{"compound": "bixbyite In2O3", "space_group": "Ia-3, #206", "system": "oxygen-site arsenic, net magnetization 0 μB (q = +3), 1 μB (q = +2), metastable geometry for q = +3", "method": "HSE06", "remark": "it has rearranged away from the named sites; a lower electronic state was found; one charge is never the lowest (negative U); one vibration describes it poorly; from an extrapolated curve; such barriers missed their lab check, and real ones can be far lower", "classical capture barrier from the configuration-coordinate curves (electron capture at charge +3) [eV]": 0.53, "Marcus capture barrier (electron capture at charge +3) [eV]": 0.30}
{"compound": "alpha-quartz SiO2", "space_group": "P3221", "system": "N on O's site next to interstitial Li, net spin 1 μB at charge -1 and 0 μB at charge -2, in a metastable form at charge -1", "method": "HISS", "remark": "one charge is never the lowest (negative U); the pair isn't bound at some charges; one vibration describes it poorly; such barriers missed their lab check, and real ones can be far lower", "classical capture barrier from the configuration-coordinate curves (electron capture at charge -1) [eV]": 1.51, "Marcus capture barrier (electron capture at charge -1) [eV]": 0.15}
{"compound": "periclase (MgO)", "system": "magnesium-site rhodium, spin-polarized, total moment 1 μB at charge state 0 and 2 μB at charge state -1", "method": "HISS", "remark": "the carrier changes its orbital on the way; from an extrapolated curve; such barriers missed their lab check, and real ones can be far lower", "classical capture barrier from the configuration-coordinate curves (hole capture at charge -1) [eV]": 1.81}
{"compound": "InGaZnO4", "space_group": "P2/m, #10", "system": "nitrogen–vacancy defect pair (N_{O}–V_{Zn}), ordered-cation model, O site with local environment Ga×2, Zn×2, mean 1.99 Å, N↑ − N↓ equivalent to 2 μB at q = +1 and 1 μB at q = 0", "method": "r²SCAN", "remark": "one charge is never the lowest (negative U); such barriers missed their lab check, and real ones can be far lower", "classical capture barrier from the configuration-coordinate curves (electron capture at charge +1) [eV]": 0.15}
{"compound": "alpha-Al2O3", "space_group": "R-3c", "system": "C on O's site next to interstitial H, net spin 0 μB at charge +1 and 1 μB at charge 0", "method": "DD-r²SCAN", "remark": "a lower electronic state was found; one vibration describes it poorly; from an extrapolated curve; such barriers missed their lab check, and real ones can be far lower", "classical capture barrier from the configuration-coordinate curves (electron capture at charge +1) [eV]": 0.23}
{"compound": "sinoite (Si2N2O)", "system": "silicon-site bismuth, net magnetization 1 μB (q = -2), 0 μB (q = -3), metastable geometry for q = -2", "method": "DD-r²SCAN", "remark": "it has rearranged away from the named sites; one charge is never the lowest (negative U); the same atoms are lower as another defect; one vibration describes it poorly; such barriers missed their lab check, and real ones can be far lower", "classical capture barrier from the configuration-coordinate curves (electron capture at charge -2) [eV]": 0.02, "Marcus capture barrier (electron capture at charge -2) [eV]": 0.00}
{"compound": "wurtzite AlN", "space_group": "P63mc, #186", "system": "germanium–vacancy defect pair (Ge_{Al}–V_{N}), net magnetization 1 μB (q = -1), 0 μB (q = -2), metastable geometry for q = -1", "method": "HSE06", "remark": "one charge is never the lowest (negative U); such barriers missed their lab check, and real ones can be far lower", "classical capture barrier from the configuration-coordinate curves (electron capture at charge -1) [eV]": 0.06, "Marcus capture barrier (electron capture at charge -1) [eV]": 0.05}
{"compound": "rutile TiO2", "space_group": "P42/mnm", "system": "Tc on Ti's site, net spin 0 μB at charge +3 and 1 μB at charge +2", "method": "DD-r²SCAN", "remark": "depends on the cell's size; such barriers missed their lab check, and real ones can be far lower", "classical capture barrier from the configuration-coordinate curves (electron capture at charge +3) [eV]": 0.66, "Marcus capture barrier (electron capture at charge +3) [eV]": 0.66}
{"compound": "rhombohedral LaAlO3", "space_group": "R-3c", "system": "vacancy of La, net spin 5 μB at charge +2 and 4 μB at charge +1", "method": "HSE06", "remark": "a real capture probably passes through an excited state; from an extrapolated curve; such barriers missed their lab check, and real ones can be far lower", "classical capture barrier from the configuration-coordinate curves (hole capture at charge +1) [eV]": 0.16, "Marcus capture barrier (hole capture at charge +1) [eV]": 0.15}
{"compound": "hexagonal La2O3", "space_group": "P-3m1", "system": "C on La's site, net spin 1 μB at charge -4 and 0 μB at charge -5", "method": "DD-r²SCAN", "remark": "the same atoms are lower as another defect; an unsure charge correction; such barriers missed their lab check, and real ones can be far lower", "classical capture barrier from the configuration-coordinate curves (electron capture at charge -4) [eV]": 0.00, "Marcus capture barrier (electron capture at charge -4) [eV]": 0.00}
{"compound": "zincblende Si0.5Ge0.5", "space_group": "F-43m, #216", "system": "silicon-site gold, ordered alloy, total magnetic moment 1 μB for q = 0 and 0 μB for q = -1", "method": "DD-r²SCAN", "remark": "the spin is unsure; from an extrapolated curve; such barriers missed their lab check, and real ones can be far lower", "classical capture barrier from the configuration-coordinate curves (hole capture at charge -1) [eV]": 0.62}
{"compound": "rutile GeO2", "space_group": "P42/mnm", "system": "Mn on Ge's site, net spin 3 μB at charge 0 and 4 μB at charge -1", "method": "r²SCAN", "remark": "a lower electronic state was found; such barriers missed their lab check, and real ones can be far lower", "classical capture barrier from the configuration-coordinate curves (electron capture at charge 0) [eV]": 0.13, "Marcus capture barrier (electron capture at charge 0) [eV]": 0.12, "classical capture barrier from the configuration-coordinate curves (hole capture at charge -1) [eV]": 0.39, "Marcus capture barrier (hole capture at charge -1) [eV]": 0.35}
{"compound": "CuAu-I ordered In0.5Ga0.5As", "system": "gallium-site palladium, spin-polarized, total moment 1 μB at charge state 0 and 0 μB at charge state -1", "method": "HISS", "remark": "such barriers missed their lab check, and real ones can be far lower", "classical capture barrier from the configuration-coordinate curves (electron capture at charge 0) [eV]": 0.76, "Marcus capture barrier (electron capture at charge 0) [eV]": 0.19, "Marcus capture barrier (hole capture at charge -1) [eV]": 0.12}
{"compound": "monoclinic ZrO2", "space_group": "P21/c", "system": "Mg on Zr's site, net spin 1 μB at charge -1 and 0 μB at charge -2", "method": "r²SCAN", "remark": "one charge is never the lowest (negative U); the host also self-traps holes; from an extrapolated curve; such barriers missed their lab check, and real ones can be far lower", "classical capture barrier from the configuration-coordinate curves (hole capture at charge -2) [eV]": 0.03, "Marcus capture barrier (hole capture at charge -2) [eV]": 0.07}
{"compound": "HfZrO4", "space_group": "Pc", "system": "N on O's site, on the O site with 2 Hf + 1 Zr neighbours at a mean 2.11 Å, net spin 1 μB at charge +2 and 0 μB at charge +1, in a metastable form at charge +2", "method": "r²SCAN", "remark": "the host also self-traps holes; such barriers missed their lab check, and real ones can be far lower", "classical capture barrier from the configuration-coordinate curves (hole capture at charge +1) [eV]": 0.02, "Marcus capture barrier (hole capture at charge +1) [eV]": 0.03}
{"compound": "monoclinic HfO2", "space_group": "P21/c", "system": "Nb on Hf's site next to Si on Hf's site, net spin 1 μB at charge +2 and 0 μB at charge +1", "method": "HSE06", "remark": "the same atoms are lower as another defect; such barriers missed their lab check, and real ones can be far lower", "classical capture barrier from the configuration-coordinate curves (electron capture at charge +2) [eV]": 1.80}
{"compound": "4H-SiC", "system": "vacancy–fluorine defect pair (V_{Si}–F_{i}), at the k site of Si, total magnetic moment 2 μ_B for q = -1 and 1 μ_B for q = -2", "method": "HSE06", "remark": "the spin is unsure; from an extrapolated curve; such barriers missed their lab check, and real ones can be far lower", "classical capture barrier from the configuration-coordinate curves (electron capture at charge -1) [eV]": 0.02}
{"compound": "cubic Sc2O3", "space_group": "Ia-3, #206", "system": "oxygen-site nitrogen, spin-polarized, total moment 0 μB at charge state +1 and 1 μB at charge state 0", "method": "r²SCAN", "remark": "a lower electronic state was found; the carrier changes its orbital on the way; one vibration describes it poorly; from an extrapolated curve; such barriers missed their lab check, and real ones can be far lower", "classical capture barrier from the configuration-coordinate curves (electron capture at charge +1) [eV]": 0.01}
{"compound": "zincblende GaAs", "space_group": "F-43m, #216", "system": "gallium–vacancy defect pair (Ga_{As}–V_{As}), net magnetization 0 μB (q = +1), 1 μB (q = 0), metastable geometry for q = 0", "method": "DD-r²SCAN", "remark": "from an extrapolated curve; such barriers missed their lab check, and real ones can be far lower", "classical capture barrier from the configuration-coordinate curves (electron capture at charge +1) [eV]": 0.01}
{"compound": "zinc-blende GaP", "space_group": "F-43m", "system": "Mn on Ga's site, net spin 4 μB at charge 0 and 5 μB at charge -1", "method": "HISS", "remark": "from an extrapolated curve; such barriers missed their lab check, and real ones can be far lower", "classical capture barrier from the configuration-coordinate curves (hole capture at charge -1) [eV]": 0.08, "Marcus capture barrier (hole capture at charge -1) [eV]": 0.06}
{"compound": "cubic diamond (C)", "system": "substitutional scandium dopant, spin-polarized, total moment 0 μB at charge state +1 and 1 μB at charge state 0", "method": "DD-r²SCAN", "remark": "the spin is unsure; may be a broken-symmetry spin state; from an extrapolated curve; such barriers missed their lab check, and real ones can be far lower", "classical capture barrier from the configuration-coordinate curves (hole capture at charge 0) [eV]": 1.66}
{"compound": "wurtzite GaN", "space_group": "P63mc, #186", "system": "beryllium–calcium defect pair (Be_{Ga}–Ca_{Ga}), spin-polarized, total moment 1 μB at charge state -1 and 0 μB at charge state -2", "method": "HISS", "remark": "the pair isn't bound at some charges; from an extrapolated curve; such barriers missed their lab check, and real ones can be far lower", "classical capture barrier from the configuration-coordinate curves (hole capture at charge -2) [eV]": 0.46}
{"compound": "beta-Si3N4", "system": "hafnium–magnesium defect pair (Hf_{Si}–Mg_{Si}), spin-polarized, total moment 1 μB at charge state -1 and 0 μB at charge state -2", "method": "HISS", "remark": "from an extrapolated curve; such barriers missed their lab check, and real ones can be far lower", "classical capture barrier from the configuration-coordinate curves (hole capture at charge -2) [eV]": 0.45}
{"compound": "tetragonal SrTiO3", "space_group": "I4/mcm, #140", "system": "titanium-site rhenium, spin-polarized, total moment 2 μB at charge state +1 and 3 μB at charge state 0", "method": "HISS", "remark": "depends on the cell's size; may include a distortion of the host itself; from an extrapolated curve; such barriers missed their lab check, and real ones can be far lower", "classical capture barrier from the configuration-coordinate curves (hole capture at charge 0) [eV]": 0.80}